First-principles data

Calculations on a 2D slab of PtSSe (space group P-3m1) (number of layers: 1) with HSE06+BSE yield a lowest direct exciton binding energy of 0.601 eV and a lowest dipole-allowed exciton energy of 1.809 eV.
Calculations on ordered Si0.5Ge0.125Sn0.375 (space group P3m1) with DFT (LDA) yield an electronic density of states near the Fermi level (within about 0.4 eV) of 0.062 states/eV per atom.
Calculations on a neutral missing Hf atom (v_Hf) (site 1 of 3) in Hf3TaAl2C2 (space group P3m1) (32-atom cell, chemical potentials of the pure elements) with SevenNet-l3i5 (machine-learned potential) yield an energy of formation of 3.90 eV.
With DFT (LDA), we obtain for the (11-20) surface of Ta2NbWC2 (space group P3m1) (6.2 Å film) an electronic density of states near the Fermi level (within about 0.2 eV) of 0.798 states/eV per atom.
With DFT-r2SCAN, we obtain for Pd substituting for Cu (next to 3 Ag and 9 Cu) in CoAg2Cu (space group P3m1) (16.7% Pd) a lattice constant a of 2.745 angstrom, a unit cell dimension c of 26.68 angstrom, a ⟨d⟩ from the doped site to its 12 NNs of 2.742 angstrom and a ΔV_atom/V_atom of 0.817 %.
Calculations on Ru substituting for Fe in MnFe2Si (space group Fm-3m) (1 in 16) with MACE-MPA-0 (machine-learned potential) yield a substitutional energy of 0.02 eV.
Calculations on the (110) surface of MgZrPdCu (space group F-43m) (11.3 Å film) with DFT (LDA) (remark: doubtful) yield an electronic density of states near the Fermi level (within about 0.2 eV) of 0.795 states/eV per atom.
With DFT-HSE06, we obtain for the (100) surface of InCu3Au4Sn4 (space group C2/m) (19.9 Å film) (remark: doubtful: it includes the strain energy of another functional's geometry) a specific surface energy of 0.65 J m⁻².
With DFT-PBEsol, we obtain for the (1 0 0) surface plane of Ta4Nb5 (space group I4/mmm) (film 4.9 angstroms in thickness) a workfunction of 3.79 eV.
With rev-vdW-DF2, we obtain for a 2D slab of WTe2 (tungsten ditelluride) (space group P-6m2) (2 layers thick) an electron affinity χ of 3.77 eV.
Calculations on Ba2Hf3O8 (space group C2/m) with DFT-PBEsol yield a B0 of 114 GPa.
With PET-OMat-S (machine-learned potential), we obtain for TiSn2S2SeTe3 (space group P1) (remark: doubtful: it includes the strain energy of another functional's geometry) a formation energy per atom of -0.43 eV/atom.
Calculations on an Al dopant on a Hg site (Al_Hg) in HgPo (mercury polonide) (space group P3_121) (site fraction 1/12) with DFT-HSE06 yield a calculated electronic gap between occupied and empty levels of 0.000 eV.
With SevenNet-l3i5 (machine-learned potential), we obtain for Sc6MnGa5 (space group Immm) a B0 of 70 GPa.
Calculations on the (1 0 0) surface plane of In3GaAl2N6 (space group C2) (film 14.9 angstroms in thickness) with DFT-r2SCAN yield a calculated electronic band gap of 1.15 eV.
With DFT-PBEsol, we obtain for the (10-10) surface of CoAuCuSn3 (space group P-3m1) (3.5 Å film) a workfunction of 4.46 eV.
Calculations on neutral Al on the Ti site (Al_Ti) (6-fold site) in Ti3Ta2Al2C3 (space group R-3m) (supercell of 40 atoms) with DFT-PBEsol yield an electronic density of states near the Fermi level (within about 0.4 eV) of 0.306 states/eV per atom.
Calculations on a sheet of Ti2Pt3S5Se5 (space group Cm) (1 layer) with rVV10 yield a formation energy per atom of -0.63 eV/atom.
Calculations on an As dopant on an O site (As_O) (site 2 of 2) in jimboite (Mn3B2O6) (site fraction 1/24) with DFT (LDA) (remark: not the ground state; doubtful: it includes the strain energy of another functional's geometry) yield a substitutional energy of 6.14 eV.
Calculations on neutral Sb on the P site (Sb_P) (site 3 of 3) in GaAlPSb (space group Pm) (supercell of 24 atoms) with HSE03 yield a calculated widest band gap in the vicinity of the Fermi level of 0.487 eV and a calculated electronic gap between occupied and empty levels of 0.487 eV.
Calculations on the (11-20) surface plane of MgPbF6 (space group R-3) (film 5.3 angstroms in thickness) with DFT-PBEsol yield an electron affinity χ of 6.74 eV.
With vdW-DF, we obtain for Ba4AlInSn2As2 (space group Pm) a V/N of 39.4 Å^3/atom.
Calculations on a Cd dopant on an Al site (Cd_Al) in Cu2ZnAlSe4 (space group I-42m) (site fraction 1/4) with HSEsol yield an electronic density of states near the Fermi level (within about 0.4 eV) of 0.401 states/eV per atom.
With MACE-MPA-0 (machine-learned potential), we obtain for Ni2Pd2Cu (space group Cmcm) a formation energy per atom of 0.02 eV/atom.
Calculations on a Lu dopant on a Sc site (Lu_Sc) in Ca2ScPd3As4 (space group P-4m2) (site fraction 1/4) with rev-vdW-DF2 yield an electronic density of states near the Fermi level (within about 0.4 eV) of 0.381 states/eV per atom.
With TPSSh, we obtain for Cd2Zn4SeTe5 (space group P1) a calculated widest band gap in the vicinity of the Fermi level of 1.292 eV and a calculated electronic gap between occupied and empty levels of 1.292 eV.
With DFT-r2SCAN, we obtain for Ca2GaBi4 (space group I4/mmm) (remark: doubtful) an electronic density of states near the Fermi level (within about 0.4 eV) of 0.402 states/eV per atom.
With sX-LDA, we obtain for the (110) surface of SrCaHgP2 (space group Cmc21) (12.3 Å film) an electron affinity χ of 2.42 eV.
With HSE03, we obtain for the (100) surface of In4GaNAs4 (space group I-4) (13.6 Å film) a calculated electronic band gap of 1.09 eV.
Calculations on Rh5In7 (space group I4mm) with HSE12 yield an electronic density of states near the Fermi level (within about 0.4 eV) of 0.410 states/eV per atom.
Calculations on a neutral Cu-on-Sn antisite (site 2 of 2) in Pd12CuSn3 (space group P4/mmm) (32-atom cell, from the pure elements) with r2SCAN+SOC (remark: doubtful: it includes the strain energy of another functional's geometry) yield an energy of formation of 1.75 eV.
With DFT-r2SCAN, we obtain for the (1 0 0) surface plane of Li5CuO4 (space group C2/m) (film 6.7 angstroms in thickness) a VBM depth below vacuum of 5.69 eV.